Task: estimate the PBE+U result for NaLaCo6O8 (space group Pm-3).
Answer: lattice constant a 5.729 Å

Task: estimate the MACE-MPA-0 (machine-learned potential) result for ScIn₃Cu₄O₈ (space group P2/m).
Answer: bulk modulus 112 GPa